Calculated properties

- beta-trisilicon tetranitride, +1.6% strain applied along the [0001] axis: GFN1-xTB (tight binding) strain energy 2.854 meV atom⁻¹, applied uniaxial stress (σ > 0 for tension) 5.011 GPa
- InNbS3, two-dimensional (2D) nanosheet, +0.75% in-plane biaxial strain: MACE-MPA-0 (machine-learned potential) strain energy 0.543 meV atom⁻¹, average in-plane stress (tensile positive) 0.481 N/m